Calculated properties

crystal & case & theory & remark & result \\
\hline
wurtzite AlN co-doped with Be (4.17% of cation sites) and Ti (4.17% of cation sites) & cell and ions relaxed to zero stress, one Al44Be2Ti2N48 SQS cell, single ferroelectric domain & HSE06 & the same calculation in r2SCAN+rVV10 missed its lab check & piezoelectric constant d33 5.8 pm/V; piezoelectric constant d31 -2.2 pm/V; piezoelectric constant d15 -2.2 pm/V; piezoelectric constant d33,f of a clamped film (along c) 4.38 pm/V \\
polar orthorhombic Hf0.75Zr0.25O2 (space group 29) with cation-site Ba at 6.25% and compensating O vacancies on 3.12% of the O sublattice & no applied stress, random alloy modelled by one Hf23Zr7Ba2O62 SQS, single-domain, axis convention: 1 the longest axis, 3 parallel to P on the fluorite-referenced branch & HSE06 & not checked against measurements & piezoelectric constant d33 -1.9 pm/V; piezoelectric constant d31 -3.9 pm/V; piezoelectric constant d32 -3.8 pm/V; piezoelectric constant d15 -7.1 pm/V; piezoelectric constant d24 3.8 pm/V; piezoelectric constant d33,f of a clamped film (along c) -4.09 pm/V \\
C-substituted o-HfO2 (Pca2₁, polar) with C on 1.56% of anion sites and compensating vacancies on 1.56% of O sites & unstressed Hf32CO62 supercell, single-domain, long axis labelled 1, positive 3 along the polarization relative to the fluorite parent phase & r2SCAN+rVV10 & not checked against measurements & piezoelectric constant d33 -1.3 pm/V; piezoelectric constant d31 -2.6 pm/V; piezoelectric constant d32 -1.5 pm/V; piezoelectric constant d15 -1.9 pm/V; piezoelectric constant d24 7.8 pm/V; piezoelectric constant d33,f of a clamped film (along c) -2.56 pm/V \\
polar orthorhombic (Pca21) Hf0.5Zr0.5O2 with Ba on 6.25% of the cation sites and Nb on 12.5% of the cation sites & stress-free, one quasi-random Hf13Zr13Nb4Ba2O64 cell, single domain, axis 1 the long one and 3 along the polarization as counted from fluorite & r2SCAN+rVV10 & not checked against measurements & piezoelectric constant d33 -1.5 pm/V; piezoelectric constant d31 -5.2 pm/V; piezoelectric constant d32 -4.4 pm/V; piezoelectric constant d15 -4.3 pm/V; piezoelectric constant d24 7.6 pm/V; piezoelectric constant d33,f of a clamped film (along c) -4.53 pm/V \\